Computed values

clean monoclinic HfO₂(001), ordered monolayer of the carboxylic acid C7HF5O2 (R-COOH → RCOO* + H*, R = pentafluorophenyl, H* on a surface anion), 3.79 molecules/nm², 2 per cell by r2SCAN+rVV10 on rev-vdW-DF2 geometries (remark: this kind of calculation missed its lab check; such changes were mostly too negative; the surface may rebuild to a lower form; includes a rearrangement of the surface) -> vacuum level shift ΔE_vac on coating, excluding band bending -0.89 eV